Crystal; Symmetry; System; Functional; Volume [Å³/atom]
CdZn6Se3Te4; R3m; +1% biaxial strain in the (0001) plane; PET-MAD-S 1.6 (machine-learned potential); 27.2
ZrNb2MoN4 (zirconium niobium molybdenum nitride); Cm; -; PET-OMat-S (machine-learned potential); 11.2